Calculated properties

PBEsol gives amorphous Ta54N36O10 (melt-quenched) (remark: a learned potential made the glass) a minimum O–O interatomic distance of 2.23 Å, a shortest O–N nearest-neighbor distance of 2.43 Å, a shortest O–Ta nearest-neighbor distance of 1.90 Å, a minimum N–N interatomic distance of 2.45 Å, a shortest N–Ta nearest-neighbor distance of 1.87 Å and a minimum Ta–Ta interatomic distance of 2.57 Å.